Calculated properties

Formula	Space group	Functional	Remark	ω_max(Γ) [cm⁻¹]
cubic ordered InSb0.25P0.75	Pm-3m, cubic	GGA-PBEsol	without LO-TO splitting	210